SnTaS3 [P-1] by r²SCAN+rVV10 => V/N 22.1 Å3/atom